r2SCAN gives tetragonal Zr3Ge2 (P4/mbm) a shear modulus of 86 GPa and a Young's modulus of 211 GPa.

r2SCAN predicts that Y6ZrN6F2 (R-3m) has a shear modulus of 93 GPa and a Young's modulus of 223 GPa.

r2SCAN predicts that NbRuSb half-Heusler has a shear modulus of 73 GPa and a Young's modulus of 194 GPa.

r2SCAN gives hexagonal Sn3BN3 (P6_3/m) a shear modulus of 28 GPa and a Young's modulus of 72 GPa.

r2SCAN predicts that triclinic CaYAlTiO6 (P-1) has a shear modulus of 117 GPa and a Young's modulus of 295 GPa.

r2SCAN predicts that rhombohedral RbSc(CO3)2 (R-3) has a shear modulus of 24 GPa and a Young's modulus of 61 GPa.

r2SCAN gives Hf9Ta7N24 (R-3) a shear modulus of 118 GPa and a Young's modulus of 307 GPa.

r2SCAN predicts that orthorhombic Sr2Ta2O7 (Cmc2_1) has a shear modulus of 75 GPa and a Young's modulus of 187 GPa.

r2SCAN+U predicts that MgNi2O3 (Immm) has a shear modulus of 117 GPa and a Young's modulus of 294 GPa.

r2SCAN gives tetragonal MgZnS2 (P-4m2) a shear modulus of 27 GPa and a Young's modulus of 70 GPa.

r2SCAN gives zincblende LiF (F-43m) a shear modulus of 22 GPa and a Young's modulus of 58 GPa. As measured, LiF (Fm-3m) has a Young's modulus of 91 GPa. As measured, LiF (rock salt, Fm-3m) has a shear modulus of 48.98 GPa (298 K, adiabatic, Hill average from single-crystal constants, ultrasonic pulse).

r2SCAN predicts that tetragonal Ba4O(O2)3 (I4/mmm) has a shear modulus of 38 GPa and a Young's modulus of 97 GPa.

r2SCAN predicts that monoclinic Ga3AlO6 (Cm) has a shear modulus of 87 GPa and a Young's modulus of 226 GPa.

r2SCAN predicts that trigonal Sc6Mg2B8F (P-3m1) has a shear modulus of 75 GPa and a Young's modulus of 185 GPa.

r2SCAN predicts that monoclinic CsLi4Mg2V3Si12O36 (C2) has a shear modulus of 26 GPa and a Young's modulus of 66 GPa.

r2SCAN gives rhombohedral Fe3Co2Al3 (R3m) a shear modulus of 84 GPa and a Young's modulus of 216 GPa.